DFT results

caesium (Cs) (space group Im-3m, cubic), relaxed using the r2SCAN functional by HSE06 + Boltzmann transport with a constant mean free path (remark: the same calculation in r2SCAN missed its lab check) → ordinary R$_{H}$ at 295 K (low-field limit, negative if electron-like) -7.65 ×10⁻¹⁰ m³/C
the gas-phase dissociation SiH2(NEtMe)⁻ → SiH(NEtMe) + H⁻ by ωB97M-V//ωB97X-D3(BJ) (remark: not checked against measurements) → ΔE$_{diss}$(0 K) 2.46 eV
amorphous phase of In-Ga-Zn-O with 1:1:4 cation stoichiometry, In atom (bonded to 6 O; 2.79 Å from the defect) at interstitial H (charge +1; as a hydroxyl; nearest metals Zn at 2.5 Å, In at 2.6 Å, Ga at 2.7 Å, In at 2.8 Å and Zn at 2.9 Å) by HSE06 on r2SCAN geometries (remark: such values missed their lab check, which had only other elements; a learned potential made the glass; the sign means little, as η is near 1) → indium-115 quadrupolar coupling C_Q 167 MHz
an O vacancy holding one H in amorphous In-Ga-Zn oxide (In:Ga:Zn = 2:1:2), charge 0, with H bonded to Zn at 1.64 Å, Ga at 1.66 Å, In at 2.23 Å, and 2.33 Å from the nearest O by r²SCAN (remark: a learned potential made the glass) → net Bader charge of H -0.48 e
amorphous HfO2 with 6.7 OH per nm², surface Hf atom (bonded to 6 O, and to F of the adsorbate; 3.3 Å below the adsorbate-free surface's top heavy atom) beside intact adsorbed CHF3, coverage 0.84 per nm² by r2SCAN ΔSCF on r2SCAN+rVV10 geometries (remark: its lab check passed, but had no case like this; one small patch, and a learned potential made the glass; less sure for a transition metal in a compound) → ΔBE(Hf 4f7/2) vs. the substrate peak 0.30 eV, Hf 4f7/2 XPS shift due to initial-state effects, measured from the substrate's own peak 0.19 eV, relaxation contribution to the Hf 4f7/2 chemical shift with respect to the substrate peak 0.11 eV
amorphous phase of In-Ga-Zn-O with 1:1:2 cation stoichiometry, In atom (bonded to 6 O at 2.10 to 2.30 Å), melt-quench model no. 1, without defects by LAK on r2SCAN geometries (remark: such values missed their lab check, which had only other elements; a learned potential made the glass) → indium-115 quadrupolar coupling C_Q 171 MHz
dissociation of adsorbed H$_{2}$O into OH* and H* on Si-terminated C54 TiSi$_{2}$(111) by rev-vdW-DF2 (remark: this method missed its lab check) → barrier height from the adsorbed reactant to the transition state 0.54 eV, transition-state energy relative to the gas-phase reactant 0.21 eV
Ge DB (three Ge back bonds) with the DB atom replaced by N near the Al$_{2}$O$_{3}$/Ge(001) interface, interface 1 (Al$_{2}$O$_{3}$ on the upper Ge(001) face), 0.3 Å into the Ge by HSE06 (remark: one site in one model) → total spin moment in charge state 0 0.00 Bohr magnetons, distance from the N atom to its nearest bonded neighbor, Ge, in the 0 charge state 1.889 angstrom, IAO charge of the N atom, charge state 0 -0.83 e
gas-phase dissociation MoO(OMe)⁻ → Mo(OMe)⁻ + O by ωB97M-V//ωB97X-D3(BJ) (remark: not checked against measurements) → ΔE$_{diss}$(0 K) 6.91 eV
clean Mo(110), reaction Mo(PhEt)2 → C16H19Mo* + H* (by C-H scission; Mo(PhEt)2 = bis(ethylbenzene)molybdenum), A = 1.12 nm² per cell by rev-vdW-DF2//r2SCAN+rVV10 (remark: r2SCAN+rVV10 missed its lab check on barriers; a lower path may exist; crowded by its periodic images; the adsorbed molecule has a nearly broken bond) → reaction barrier from the adsorbed state 0.42 eV
gaseous CuCp(py), name: (cyclopentadienyl)(pyridine)copper by r2SCAN-D4//ωB97X-D3(BJ) (remark: not checked against measurements; the double hybrid and the other functionals disagree) → first vertical ionization energy 6.49 eV, IE_ad 6.40 eV
the gas-phase dissociation AlMeBr2 → AlBr2 + CH3 by B2GP-PLYP-D3(BJ)//ωB97X-D3(BJ) (remark: not checked against measurements) → bond strength (BDE, 0 K) 3.41 eV
indium gallium zinc oxide (InGaZnO$_{4}$) (space group P2/m, monoclinic), F$_{O}$-Li$_{Zn}$ pair, Ga and Zn ordered in rows, charge +2, spin 1, on the O site with 3 In and 1 Zn at a mean 2.12 Å, about C1 symmetry, nucleus: Li with 4 O at 1.87 to 2.11 Å and 1 F at 2.04 Å, part of the defect, 1.96 Å from the atom with the most spin by DD-PBE0 on HSE06 geometries → isotropic hyperfine constant a(⁷Li) -2.78 MHz, anisotropic ⁷Li hyperfine constant b (A∥ = a + 2b) 1.54 MHz, ⁷Li quadrupolar coupling constant C$_{Q}$ 0.13 MHz, net unpaired spin inside the atomic Voronoi polyhedron -0.007 electrons
CdAgSb (space group F-43m, cubic), relaxed using the r2SCAN functional by PBEsol + Boltzmann transport with a constant mean free path (remark: not checked against measurements; without dispersion, so weakly bound layers or chains may lie too far apart) → relative resistivity change in a transverse magnetic field (orbital effect, averaged over three axes, B times mean free path of 100 T nm) 1.8 %, relative resistivity change in a transverse magnetic field (orbital effect, averaged over three axes, B times mean free path of 1000 T nm) 43 %, ordinary (orbital) longitudinal magnetoresistance averaged over three axes at a field–mean-free-path product of 100 T nm 1.7 %, ordinary (orbital) longitudinal magnetoresistance averaged over three axes at a field–mean-free-path product of 1000 T nm 20 %
H2S adsorbed on bare rutile TiO2(110), coverage 0.87 per nm², intact by rev-vdW-DF2//r2SCAN+rVV10 (remark: not checked against measurements; depends on the slab's thickness) → energy of adsorption, negative when adsorption is favorable -0.73 eV
SiO$_{2}$(C$_{6}$H$_{4}$NO$_{2}$)(OH)²⁻ (aq), distorted tetrahedral, singlet, ligand bound by 1 ring N; ligand, in any protonation state: picolinate by ωB97M-V/SMD//B3LYP-D4 with no outer waters → ε$_{HOMO}$ -9.001 eV, orbital energy of the possibly diffuse LUMO 0.449 eV, continuum solvation free energy ΔG$_{solv}$ -944.1 kJ/mol, dipole moment in the center-of-mass frame 22.70 D
Si-N cleavage reaction in silicon nitride wet etching by aqueous NH$_{2}$O⁻ (model cluster Si(NH$_{2}$)$_{2}$(OH)-NHSiH$_{3}$), 3 extra explicit H2O, [etchant] = 1 M, associative pathway by r2SCAN-D4/SMD//B3LYP-D4 (remark: this method missed its lab check; the change with temperature is unreliable; ωB97M-V's Si-N barriers are far below those from measured etch rates) → log10 of the per-bond transition state theory rate in s⁻¹ at 80 °C in 1 M etchant 4.0
SiICH$_{3}$(ads) → CH$_{3}$(ads) + SiI(ads) on NbSi$_{2}$(10-12) with Si termination by optB88-vdW//rev-vdW-DF2 (remark: the same calculation in rev-vdW-DF2 missed its lab check; the surface itself rearranges) → barrier height from the adsorbed reactant to the transition state 1.13 eV
wurtzite-type ZnO with beryllium substituted on 4.17% of the cation sites, zero stress, single Zn$_{46}$Be$_{2}$O$_{48}$ SQS, homogeneous polarization switching via the nonpolar h-BN-like phase by GGA-PBEsol (remark: not checked against measurements) → switching barrier E$_{b}$ 139.2 meV per formula unit, energy difference between the reversed and initial states at fixed dopant positions 0.0 meV per formula unit, P$_{s}$ along c (ΔP/2) 87.1 μC cm⁻²
star-C4 adsorbed on Ir(211), star-C4: three bare carbon atoms around a fourth by rev-vdW-DF2 (remark: this method missed its lab check; the surface itself rearranges) → ΔE$_{form}$ (ref. CH$_{4}$(g) and H$_{2}$(g)) 6.61 eV
the reaction H2O2* → 2 OH* on Rh(111) by harmonic transition-state theory on rev-vdW-DF2 (remark: this method missed its lab check on barriers; the saddle is mainly another motion than the bond's breaking) → log10 k$_{fwd}$ (s⁻¹) at 200 °C 12.0, log10 k$_{fwd}$ (s⁻¹) at 300 °C 12.1, log10 k$_{fwd}$ (s⁻¹) at 400 °C 12.1, log10 of the reverse rate coefficient in s⁻¹ per surface site at 300 °C, for unit coverages of the reacting species -12.0, log10 of the reaction probability per incident gas molecule at 300 °C 0.0
zinc-blende GaP (space group F-43m), O on P's site, in its lowest form at each charge by HSE06 (remark: not checked against measurements) → (+/0) level relative to the valence band maximum 1.39 eV, ∂(ε(+1/0) − E$_{VBM}$)/∂P -17 meV/GPa, linear pressure coefficient of E$_{CBM}$ − ε(+1/0) -2 meV/GPa; vs measured: GaP (F-43m): defect level above the valence band 1.453 eV (for O, donor, first electron, P site, optical threshold from valence band to 1S(A1), optical absorption threshold)
reaction Al(EtCp)(CH3)2* → Al(CH3)2* + (EtCp)* on Al/Ir-terminated IrAl(110) by r2SCAN+rVV10//rev-vdW-DF2 (remark: this method puts whole depositions too far uphill) → energy change of the surface reaction, each species adsorbed on its own 0.27 eV
alpha-quartz silicon(IV) oxide, Al$_{Si}$-As$_{Si}$ pair, charge -1, spin 1/2, about C1 symmetry, nucleus: As with 4 O at 1.69 to 1.85 Å, part of the defect and with the most spin by HSE06 (remark: this charge is never the stable one; the isotropic part lacks core polarization; in a test radical the isotropic part was over 25% off the all-electron value) → Fermi contact hyperfine constant of ⁷⁵As 4055 MHz, ⁷⁵As anisotropic HFCC (A∥ − A$_{iso}$)/2 94.5 MHz
gaseous SF4, name: sulfur tetrafluoride by CCSD(T)//ωB97X-D3(BJ) (remark: not checked against measurements) → first vertical ionization energy 12.87 eV, VDE (anion) 4.09 eV
calcium–indium neutral-atom pair in isolation, lowest-lying state found, unrestricted orbitals by scalar-relativistic r2SCAN → S² expectation value at an internuclear distance of 0.6 Å 3.76, S² expectation value at an internuclear distance of 0.7 Å 3.76, S² expectation value at an internuclear distance of 0.8 Å 3.77, S² expectation value at an internuclear distance of 0.9 Å 3.77, S² expectation value at an internuclear distance of 1 Å 3.77, S² expectation value at an internuclear distance of 1.1 Å 3.77
Y2Mo3Si4 (space group P21/c), r2SCAN structure, axes c < a < b by r2SCAN + Boltzmann transport with a constant mean free path (remark: this method missed its lab check) → directional mean of the ordinary Hall coefficient for ω$_{cτ}$ ≪ 1 at 295 K (R$_{H}$ < 0 for electrons) -14.5 ×10⁻¹⁰ m³/C
polar dissociation of an isolated HfCl$_{3}$(NiPr$_{2}$) molecule by electron impact to isomerized HfCl$_{2}$(NiPr$_{2}$)⁺ and Cl⁻ by B2GP-PLYP-D3(BJ)//ωB97X-D3(BJ) (remark: not checked against measurements) → thermochemical threshold at 0 K 7.98 eV
SiO2 on Si(001) (model 2), O atom (bonded to 2 Si at 1.62 to 1.63 Å with an angle of 149°; 3.3 Å from the defect's centre; 0.6 Å into the amorphous SiO2 from the interface) at a Si dangling bond (backed by three Si, a centre of the Pb family) (charge 0; spin moment 1 μB; 1.1 Å into the Si from the interface) in a stack by PBEsol ΔSCF on HSE06 geometries (remark: atoms' shifts narrowly missed their lab check; one small model of the interface) → O 1s binding-energy shift excluding final-state screening, vs. the same atom with no defect 0.01 eV, core-hole screening contribution to the O 1s shift with respect to the same atom in the absence of the defect -0.03 eV
CH$_{3}$CH(C)NC(CH$_{3}$)N* fragmentation step giving CH$_{3}$C(N)N* + CH$_{3}$CHC* on an Co(0001) slab by RPBE//rev-vdW-DF2 (remark: not checked against measurements) → energy change of the surface reaction, each species adsorbed on its own 0.06 eV
3C-SiC (space group F-43m), W on C's site, charge +2, W relaxed off the site, no free-carrier scattering, 1e20 defects/cm³ by r2SCAN + T-matrix and Boltzmann transport (remark: this method missed its lab check on dopants that give free carriers; may not be converged in the phonon mesh) → lattice thermal conductivity κ$_{L}$ at 300 K in the mass-only approximation for defect scattering 168 W m-1 K-1
HfO$_{2}$/nitrided-SiO$_{2}$ gate stack on Si(001), model's 2 O atoms bonded to two Si and one Hf in the amorphous SiO2 on the channel's lower face in a stack by PBEsol on HSE06 geometries (remark: atoms' shifts narrowly missed their lab check; one small model of the interface; includes this model's interface dipole) → mean O 1s binding energy shift in the initial-state approximation with respect to the average line position within the amorphous SiO$_{2}$ on top of the channel 1.06 eV, minimum O 1s core-level binding-energy shift (initial-state approximation, referenced to the mean inside the amorphous SiO$_{2}$ layer on the upper face of the channel) 0.94 eV, maximum initial-state O 1s core-level shift relative to the mean line inside the amorphous SiO$_{2}$ on the upper face of the channel 1.19 eV